DFT results

HSE06 on r²SCAN geometries run on amorphous In-Ga oxide (In:Ga = 1:5), O vacancy holding one H (charge 0; as H on metal; the missing O was bonded to 1 In and 2 Ga; nearest metals Ga at 1.7 Å, In at 1.9 Å, Ga at 2.3 Å, Ga at 3.3 Å and In at 3.4 Å) (remark: not checked against measurements; a learned potential made the glass; this form is never the stable one in HSE06) finished: standard deviation of the whole ESR pattern from In, Ga and H hyperfine splittings = 125.9 mT, standard deviation of the whole ESR pattern from In, Ga and H hyperfine splittings (without the nucleus that adds most) = 38.5 mT, participation ratio of the spin (as a share of a cell of about 180 atoms) = 0.028
LAK on r²SCAN geometries run on amorphous gallium-zinc oxide (1:5 Ga:Zn), O vacancy holding one H (charge 0; as H on metal; the missing O was bonded to 1 Ga and 2 Zn; nearest metals Ga at 1.8 Å, Zn at 1.9 Å, Zn at 1.9 Å, Zn at 3.2 Å and Zn at 3.3 Å) (remark: not checked against measurements; a learned potential made the glass; it may ionize in a larger cell; this form is never the stable one in HSE06) finished: standard deviation of the whole ESR pattern from In, Ga and H hyperfine splittings = 144.9 mT, standard deviation of the whole ESR pattern from In, Ga and H hyperfine splittings (without the nucleus that adds most) = 3.0 mT, participation ratio of the spin (as a share of a cell of about 150 atoms) = 0.030
HSE06 on r²SCAN geometries run on In-Ga-Zn oxide (amorphous, 2:3:1 metal atomic ratio), O vacancy with one H 4.0 Å away (charge 0; as H on metal; the missing O was bonded to 2 In and 2 Ga; the metals nearest to the vacant site are In at 1.7 Å, Zn at 1.8 Å, Ga at 2.2 Å, Ga at 3.2 Å and Ga at 3.6 Å) (remark: not checked against measurements; a learned potential made the glass; it may ionize in a larger cell; this form is never the stable one in HSE06) finished: standard deviation of the whole ESR pattern from In, Ga and H hyperfine splittings = 190.0 mT, standard deviation of the whole ESR pattern from In, Ga and H hyperfine splittings (without the nucleus that adds most) = 28.3 mT, participation ratio of the spin (as a share of a cell of about 170 atoms) = 0.046
LAK on r²SCAN geometries run on In-Ga-Zn oxide (amorphous, 1:2:1 metal atomic ratio), O vacancy holding one H (charge 0; as H on metal; the missing O was bonded to 2 Ga and 1 Zn; nearest metals Zn at 1.7 Å, Ga at 1.9 Å, Ga at 1.9 Å, Ga at 3.1 Å and Zn at 3.3 Å) (remark: not checked against measurements; a learned potential made the glass; it may ionize in a larger cell; this form is never the stable one in HSE06) finished: standard deviation of the whole ESR pattern from In, Ga and H hyperfine splittings = 94.3 mT, standard deviation of the whole ESR pattern from In, Ga and H hyperfine splittings (without the nucleus that adds most) = 29.2 mT, participation ratio of the spin (as a share of a cell of about 170 atoms) = 0.042
r²SCAN run on amorphous gallium-zinc oxide (2:1 Ga:Zn), O vacancy (charge +1; the missing O was bonded to 2 Ga and 1 Zn; nearest metals Ga at 1.7 Å, Ga at 1.8 Å, Zn at 2.1 Å, Zn at 3.1 Å and Ga at 3.3 Å) (remark: not checked against measurements; a learned potential made the glass; this form is never the stable one in HSE06) finished: standard deviation of the whole ESR pattern from In, Ga and H hyperfine splittings = 68.8 mT, standard deviation of the whole ESR pattern from In, Ga and H hyperfine splittings (without the nucleus that adds most) = 20.0 mT, participation ratio of the spin (as a share of a cell of about 170 atoms) = 0.043
LAK on r²SCAN geometries run on In-Ga-Zn oxide (amorphous, 3:2:1 metal atomic ratio), O vacancy with one H 3.3 Å away (charge 0; as H on metal; the missing O was bonded to 1 Ga and 3 Zn; the metals nearest to the vacant site are Ga at 1.7 Å, In at 1.9 Å, Zn at 2.2 Å, Ga at 3.3 Å and In at 3.8 Å) (remark: not checked against measurements; a learned potential made the glass; this form is never the stable one in HSE06) finished: standard deviation of the whole ESR pattern from In, Ga and H hyperfine splittings = 157.8 mT, standard deviation of the whole ESR pattern from In, Ga and H hyperfine splittings (without the nucleus that adds most) = 33.8 mT, participation ratio of the spin (as a share of a cell of about 170 atoms) = 0.052